[r2SCAN+U] CaFe₂O(BO₃)₂ [R32], (0001) surface, a half layer of Ca termination above O₃B: energy of occupied surface states above the valence band maximum = 0.20 eV, tensile surface stress τ averaged over in-plane directions = -0.8 N/m
[r2SCAN+U] MgZnCoF₆ (magnesium zinc cobalt fluoride) [P-31c], (10-10) surface, ZnF₂ (out of ZnCoF₄) termination above CoF₂ (out of ZnCoF₄) and Mg₂F₄: energy of occupied surface states above the valence band maximum = 0.54 eV, energy of the lowest unoccupied surface state below the CBM = 0.42 eV, tensile surface stress τ averaged over in-plane directions = -0.3 N/m